OH-terminated amorphous SiO2 (4.1 OH nm⁻²), MoO2Cl2 adsorbed on a full inhibitor layer of pyridine (bound by pyridine → pyridine*; 2.1 per nm²), less one molecule per cell,, surface cell area 1.45 nm²
functional: rev-vdW-DF2//r2SCAN+rVV10
remark: not checked against measurements; one patch of a glass that a learned potential made; the slab has a lower form
ΔE_ads for the molecularly adsorbed state (negative = stable): -0.97 eV

CHCHCHCCCHO adsorbed on Mo(110)
functional: rev-vdW-DF2
q_ads (Bader): -2.37 e
ΔΦ upon adsorption (1 adsorbate per 1.12 nm²): -0.52 eV
highest-frequency harmonic mode of the adsorbate: 3080 cm-1

Si(111), with one H on each top Si atom, after adsorbing 3.5 HCl per nm², 1.15 nm² cell
functional: r2SCAN+rVV10
remark: a rebuilt layer, which a real surface needn't reach; from a provisional projection
pre-modification mean ICOHP of the Si-Si back bonds that survive, at surface Si that becomes bonded to 1 added H: -5.54 eV
⟨ICOHP⟩ of intact Si–Si backbonds, after modification, surface Si with 1 added H: -5.60 eV

amorphous InGaZnO4, O atom (bonded to 2 Ga and 1 Zn; 3.05 Å from the defect) at an O vacancy (charge 0; the missing O was bonded to 2 In and 2 Zn; nearest metals In at 1.7 Å, Zn at 1.8 Å, In at 2.4 Å, Ga at 3.0 Å and Zn at 3.5 Å)
functional: r2SCAN meta-GGA
remark: such values missed their lab check; a learned potential made the glass; includes a lasting rearrangement of the glass
nuclear quadrupole coupling constant C_Q of ¹⁷O: 4.37 MHz
η_Q: 0.75

(10-11) face of ruthenium with one bromine atom incorporated substitutionally in its first atomic layer, off-site relaxation of Br
functional: rev-vdW-DF2
remark: this method missed its lab check on pure metals
substitution energy of Br for Ru (Br referenced to gas-phase HBr minus ½ H2, Ru to solid Ru): -1.11 eV
energy of the impurity at this site relative to the same kind of site 4.4 Å deep (negative means more stable here): -5.24 eV

OH-terminated amorphous HfO2 (6.7 OH nm⁻²), reaction Hf(NEtMe)4 → HfC12H32N4(H)* (in which the surface's O-H bond parts, with what it took from the surface in brackets; Hf(NEtMe)4 = tetrakis(ethylmethylamido)hafnium) at a full inhibitor layer of trimethoxy(propyl)silane (bound by Si(nPr)(OMe)3 + H* → SiC5H13O2* + CH4O; 2.5 per nm²), less one molecule per cell,, surface cell area 1.19 nm²
functional: HSE06-D3(BJ)//r2SCAN+rVV10
remark: not checked against measurements; crowded by its periodic images; one patch of a glass that a learned potential made
reaction barrier from the adsorbed state: 0.52 eV

OH-terminated amorphous Al2O3 (7.2 OH nm⁻²), reaction O-H* + MoO2Cl2 → O-MoO2Cl* + HCl at a full inhibitor layer of trichloro(propyl)silane (bound by Si(nPr)Cl3 + H* → SiC3H7Cl2* + HCl; 2.7 per nm²), surface cell area 1.11 nm²
functional: r2SCAN+rVV10
remark: not checked against measurements; one patch of a glass that a learned potential made; the separated products may be too high; the slab has a lower form
overall energy change of reaction from isolated reactants to isolated products: 0.22 eV

an isolated pair of neutral B and V atoms, lowest electronic state found, relative to the separate atoms
functional: scalar-relativistic r2SCAN
remark: not checked against measurements
two-body interaction energy at 0.1 Å separation: 8467.3 eV
two-body interaction energy at 0.125 Å separation: 5947.0 eV
two-body interaction energy at 0.15 Å separation: 4387.1 eV
two-body interaction energy at 0.2 Å separation: 2588.1 eV
two-body interaction energy at 0.25 Å separation: 1622.5 eV
two-body interaction energy at 0.3 Å separation: 1066.6 eV

(110)-oriented germanium with hydrogen surface termination outside the reaction site, band of the Ge-H stretch of GeH bonded to three Ge (one mode per cell) at the reacting site before the step SiH3CH3(g) → SiH2CH3* + H* (at two bonded surface atoms (bare Ge and bare Ge)), 1.4 nm² surface cell
functional: DFT (PBEsol)
harmonic vibrational wavenumber ν̃: 1958 cm-1

an isolated pair of neutral In and Hg atoms, lowest electronic state found, classical scattering by the repulsive part of the potential, In striking Hg at rest, by laboratory energy
functional: scalar-relativistic r2SCAN
remark: not checked against measurements
nuclear stopping cross-section S_n(E) at E = 157 eV: 427 eV Å²
nuclear stopping cross-section S_n(E) at E = 472 eV: 840 eV Å²
nuclear stopping cross-section S_n(E) at E = 1572 eV: 1610 eV Å²
nuclear stopping cross-section S_n(E) at E = 4717 eV: 2710 eV Å²

cyclo[CH2CH2CH2CH2CH](a) → cyclo[CH2CH2CH2CHCH](a) + H(a) step on a RuAl(100) slab with Al termination
functional: optB88-vdW//rev-vdW-DF2
remark: the same calculation in rev-vdW-DF2 missed its lab check
intrinsic activation energy of the surface step, from the adsorbed reactant: 1.04 eV

N substituting for one Si atom at a depth of 0.4 Å in Si-terminated NbSi2(10-12), off-site relaxation of N
functional: rev-vdW-DF2
height of N relative to the top atomic plane of the clean surface: -0.19 Å
N displacement from the ideal lattice site: 1.53 Å
nearest-neighbor N–Nb distance: 1.91 Å
partial charge on N from Bader analysis: -1.12 e
Δr_max (host atoms): 0.20 Å